Computed values

| compound | space group | case | method | remark | E_vac − E_VBM [eV] |
|---|---|---|---|---|---|
| BaAgBiSe3 (barium silver bismuth selenide) | P21/m, monoclinic | (010) surface, film thickness 4.3 Å | PBEsol | - | 4.8 |
| ordered In0.5Ga0.25Al0.25Te | C2, monoclinic | (100) surface, film thickness 17.6 Å | HISS | - | 5.4 |
| ordered Hf0.5Ti0.5S0.5Se1.5 | Pm, monoclinic | nanosheet, 3 monolayers | r²SCAN+D3(BJ) | doubtful | 5.6 |
| BaGeAs2 | I-42d, tetragonal | (110) surface, film thickness 10.5 Å | HSE06 | - | 4.3 |
| LaSO | Cmce, orthorhombic | (110) surface, film thickness 10.7 Å | LDA | - | 3.9 |
| CoCl3 (cobalt chloride) | P-31m, trigonal | nanosheet, 2 monolayers | HSE06 | - | 8.3 |
| LuVO4 | - | (001) film, about 8 Å thick (on the ordered crystal's own axes) | r2SCAN | - | 7.7 |
| NaO (sodium oxide) | Immm, orthorhombic | (010) surface, film thickness 19.4 Å | r2SCAN | - | 4.0 |
| K2Li2HfSe4 (potassium lithium hafnium selenide) | C2/m, monoclinic | (010) surface, film thickness 8.0 Å | r2SCAN | - | 4.5 |
| ordered Ga0.25Al0.75P0.5Sb0.5 | Cm, monoclinic | (010) surface, film thickness 6.2 Å | AM05 | - | 5.0 |
| CdMn2Br6 (cadmium manganese bromide) | - | substitutional S impurity at the Br site (SBr) in a sheet, 1/24 substitution | PBEsol | - | 5.6 |
| rock salt NdN | - | (110) surface, film thickness 3.5 Å | r2SCAN | - | 2.2 |
| ZrRhAs | F-43m | (110) surface, 4.3 Å film | r2SCAN | - | 3.9 |
| HfZrS2Se2 | - | Te substituting for S (next to 2 Hf and 1 Zr) in a sheet, 1 in 12 | EV93 | - | 5.6 |
| ordered CaAuP0.5Sb0.5 | P3m1, trigonal | (11-20) surface, film thickness 6.7 Å | rev-vdW-DF2 | - | 4.6 |
| BaCo2F6 (barium cobalt fluoride) | P-31m, trigonal | (11-20) surface, film thickness 5.3 Å | HSE06 | - | 7.1 |
| GaSe2 | P-1 | sheet, 1 layer | LDA | - | 4.8 |
| MgCdSSe | Pmn21 | (100) surface, 8.3 Å film | r²SCAN+rVV10 | - | 6.4 |
| La3NPBi | P21/m | (010) surface, 6.5 Å film | vdW-DF-cx | - | 2.0 |
| hexagonal CsVCl3 | P63/mmc, hexagonal | (11-20) surface, film thickness 7.2 Å | HSE06 | not the ground state | 4.7 |
| YMoN3 (yttrium molybdenum nitride) | P21/m, monoclinic | (110) surface, film thickness 11.9 Å | HISS+SOC | - | 6.5 |
| YFBr2 | - | nanosheet | PBEsol | - | 7.4 |
| RbSnCl3 (rubidium tin chloride) | Amm2, orthorhombic | (010) surface, film thickness 15.2 Å | HSE06 | doubtful: the cells may differ in a second way, such as a distortion that only some of them made, so their differences needn't come from the stated change | 5.6 |
| Na2ZrTeO6 | R-3, rhombohedral | (11-20) surface, film thickness 5.5 Å | PBEsol | - | 6.0 |